Computed values

Q: What does SevenNet-0 (machine-learned potential) give for Mg<sub>3</sub>CdZn<sub>4</sub>O<sub>8</sub> [Pm, No. 6] (ε<sub>biax</sub> = +2.4% in the (001) plane)?
A: The energy relative to the unstrained cell is 7.528 meV/atom and the mean in-plane stress, positive in tension is 3.902 GPa.

Q: What does SevenNet-0 (machine-learned potential) give for a 2D form of vanadium(IV) sulfide (VS<sub>2</sub>) (in-plane uniaxial ε = +1.5%, ⊥ shortest lattice translation)?
A: The energy relative to the unstrained cell is 1.143 meV/atom and the uniaxial stress, positive in tension is 0.825 N/m.

Task: estimate the DFT (PBE) result for ordered ZnS<sub>0.5</sub>Se<sub>0.5</sub> [P-4m2, No. 115] (+2% equibiaxial strain in (001), other strain components zero).
Answer: energy relative to the unstrained cell 6.656 meV/atom and mean in-plane stress, positive in tension 2.549 GPa

Q: What does PET-OMat-S (machine-learned potential) give for Ta<sub>2</sub>NbMo<sub>2</sub>C<sub>5</sub> [I4/mmm, No. 139] (-3% equibiaxial strain in (001), other strain components zero)?
A: The energy relative to the unstrained cell is 54.92 meV/atom and the mean in-plane stress, positive in tension is -29.35 GPa.

Task: estimate the PET-OMat-S (machine-learned potential) result for NiAs-type molybdenum mononitride [P6<sub>3</sub>/mmc, No. 194] (-2.4% equibiaxial strain in (10-10), other strain components zero).
Answer: energy relative to the unstrained cell 33.28 meV/atom and mean in-plane stress, positive in tension -23.39 GPa

Q: What does PET-OMat-S (machine-learned potential) give for Mg<sub>2</sub>ZnO<sub>3</sub> [P-3m1, No. 164] (ε<sub>biax</sub> = -1% in the (0001) plane)?
A: The energy relative to the unstrained cell is 2.175 meV/atom and the mean in-plane stress, positive in tension is -3.612 GPa.

Q: What does DFT (PBEsol) give for KGaSe<sub>2</sub> [I-42d, No. 122] (+2.4% equibiaxial strain in (001), other strain components zero)?
A: The energy relative to the unstrained cell is 7.359 meV/atom and the mean in-plane stress, positive in tension is 1.796 GPa.

Q: What does PET-OMAD-S (machine-learned potential) give for a 2D form of indium(II) sulfide (InS) (in-plane uniaxial ε = +0.75%, ⊥ shortest lattice translation)?
A: The energy relative to the unstrained cell is 0.261 meV/atom and the uniaxial stress, positive in tension is 0.361 N/m.

Q: What does DFT (PBE) give for Li<sub>2</sub>BiNbO<sub>6</sub> [R-3, No. 148] (+1% equibiaxial strain in (0001), other strain components zero)?
A: The energy relative to the unstrained cell is 1.537 meV/atom and the mean in-plane stress, positive in tension is 2.577 GPa.

Task: estimate the PET-OMAD-S (machine-learned potential) result for PdCu<sub>7</sub>In<sub>4</sub> [P-3m1, No. 164] (+1% [11-20] uniaxial strain, lateral dimensions fixed).
Answer: energy relative to the unstrained cell 0.699 meV/atom and uniaxial stress, positive in tension 1.492 GPa

Task: estimate the PET-OMAD-S (machine-learned potential) result for Hf3Zr3N4 [C2/m] (-3% uniaxial strain along [001]).
Answer: energy relative to the unstrained cell 10.91 meV/atom and uniaxial stress, positive in tension -8.390 GPa

Task: estimate the MEAM (force field) result for B2 PdAl (ε<sub>biax</sub> = -0.5% in the (110) plane).
Answer: energy relative to the unstrained cell 0.477 meV/atom and mean in-plane stress, positive in tension -1.167 GPa

Q: What does PBE+D3(BJ) give for alpha-mercury diiodide (+2.4% equibiaxial strain in (001), other strain components zero)?
A: The energy relative to the unstrained cell is 4.634 meV/atom and the mean in-plane stress, positive in tension is 0.747 GPa.

Q: What does CHGNet 0.3.0+D3(BJ) (machine-learned potential) give for boron thiophosphate (BPS<sub>4</sub>) [I222, No. 23] (ε<sub>biax</sub> = +2.4% in the (001) plane) (remark: doubtful: it relaxed to a cell whose proportions differ from the given one's by over 8%)?
A: The energy relative to the unstrained cell is 0.824 meV/atom and the mean in-plane stress, positive in tension is 0.178 GPa.

Q: What does SevenNet-l3i5 (machine-learned potential) give for MnFe<sub>5</sub>Co [Cm, No. 8] (ε<sub>biax</sub> = +1.5% in the (100) plane)?
A: The energy relative to the unstrained cell is 5.512 meV/atom and the mean in-plane stress, positive in tension is 5.084 GPa.

Task: estimate the MACE-MPA-0 (machine-learned potential) result for H<sub>2</sub>CdGeO<sub>4</sub> [Pm, No. 6] (ε<sub>biax</sub> = +1% in the (001) plane).
Answer: energy relative to the unstrained cell 1.193 meV/atom and mean in-plane stress, positive in tension 1.987 GPa

Q: What does GFN1-xTB (tight binding) give for Ga4SnO8 [C2/m] (+4.5% biaxial strain in the (100) plane, other dimensions held)?
A: The energy relative to the unstrained cell is 39.25 meV/atom and the mean in-plane stress, positive in tension is 10.95 GPa.

Q: What does PET-OMAD-S (machine-learned potential) give for γ-Nb<sub>4</sub>N<sub>3</sub> (ε<sub>biax</sub> = -0.8% in the (001) plane)?
A: The energy relative to the unstrained cell is 2.894 meV/atom and the mean in-plane stress, positive in tension is -5.065 GPa.

Q: What does DFT (LDA) give for Sb<sub>3</sub>AsSe<sub>3</sub> [R3m, No. 160] (+1.2% uniaxial deformation along [1-100])?
A: The energy relative to the unstrained cell is 0.271 meV/atom and the uniaxial stress, positive in tension is 0.303 GPa.

Q: What does PET-OMAD-S (machine-learned potential) give for AuCuSn<sub>2</sub> [P-3m1, No. 164] (-3.6% [0001] uniaxial strain, lateral dimensions fixed)?
A: The energy relative to the unstrained cell is 13.87 meV/atom and the uniaxial stress, positive in tension is -6.677 GPa.

Q: What does DFT (PBE) give for a sheet of ZrSnSe4 (+3% biaxial strain in its plane)?
A: The energy relative to the unstrained cell is 15.70 meV/atom and the mean in-plane stress, positive in tension is 1.835 N/m.

Task: estimate the MACE-MPA-0+D3(BJ) (machine-learned potential) result for alpha-dirhodium trioxide (ε<sub>biax</sub> = +0.75% in the (10-10) plane).
Answer: energy relative to the unstrained cell 1.094 meV/atom and mean in-plane stress, positive in tension 2.179 GPa

Q: What does DFT (PBEsol) give for ordered Sn<sub>0.2</sub>Si<sub>0.3</sub>Ge<sub>0.5</sub> [C2, No. 5] (-3% [100] uniaxial strain, lateral dimensions fixed)?
A: The energy relative to the unstrained cell is 9.250 meV/atom and the uniaxial stress, positive in tension is -4.108 GPa.

Q: What does rigid-ion Morse (force field) give for cobalt(II) chromite (CoCr<sub>2</sub>O<sub>4</sub>) [F-43m, No. 216] (-2.25% equibiaxial strain in (111), other strain components zero)?
A: The energy relative to the unstrained cell is 14.85 meV/atom and the mean in-plane stress, positive in tension is -10.57 GPa.

Q: What does PET-OMat-S (machine-learned potential) give for Co<sub>2</sub>Cu<sub>3</sub>Al<sub>2</sub> [R3m, No. 160] (+1% equibiaxial strain in (0001), other strain components zero)?
A: The energy relative to the unstrained cell is 2.229 meV/atom and the mean in-plane stress, positive in tension is 2.828 GPa.

Q: What does DFT (LDA) give for ordered WS<sub>0.5</sub>Se<sub>1.5</sub> [P-6m2, No. 187] (-3% [11-20] uniaxial strain, lateral dimensions fixed)?
A: The energy relative to the unstrained cell is 12.89 meV/atom and the uniaxial stress, positive in tension is -7.716 GPa.

Q: What does Buckingham (force field) give for rutile TiO2 [P42/mnm] (-1.5% biaxial strain in the (001) plane)?
A: The energy relative to the unstrained cell is 6.672 meV/atom and the mean in-plane stress, positive in tension is -7.195 GPa.

Task: estimate the DFT (PBEsol) result for KLi<sub>4</sub>NbO<sub>5</sub> [P-1, No. 2] (ε<sub>biax</sub> = +1.5% in the (001) plane).
Answer: energy relative to the unstrained cell 2.470 meV/atom and mean in-plane stress, positive in tension 2.794 GPa

Task: estimate the PET-OMAD-S (machine-learned potential) result for TiVSi4 [F222] (-1% biaxial strain in the (100) plane).
Answer: energy relative to the unstrained cell 3.367 meV/atom and mean in-plane stress, positive in tension -4.101 GPa

Task: estimate the DFT (PBEsol) result for Y<sub>2</sub>Sc<sub>5</sub>InN<sub>8</sub> [Cmmm, No. 65] (shear strain of +0.75% between the [010] and [001] directions).
Answer: energy relative to the unstrained cell 0.298 meV/atom and shear stress 1.042 GPa

Q: What does DFT (PBE) give for AlInO<sub>3</sub> [R-3c, No. 167] (+2% equibiaxial strain in (0001), other strain components zero)?
A: The energy relative to the unstrained cell is 12.09 meV/atom and the mean in-plane stress, positive in tension is 9.445 GPa.

Q: What does DFT (LDA) give for CdSnO3 [C2/m] (+2% biaxial strain in the (010) plane, other dimensions held)?
A: The energy relative to the unstrained cell is 8.369 meV/atom and the mean in-plane stress, positive in tension is 4.832 GPa.